Simulation summary

Within LAK, Hf4SeS7 (P3m1) (remark: doubtful: it includes the strain energy of another functional's geometry) is found to have an energy of mixing from HfS2 and HfSe2 in the P-3m1 structure of 1.161 meV/atom.
Within PET-MAD-S 1.6+D3(BJ) (machine-learned potential), HfSeS (C2/m, no. 12) is found to have an energy of mixing from HfS2 and HfSe2 in the P-3m1 structure of 2.415 meV/atom.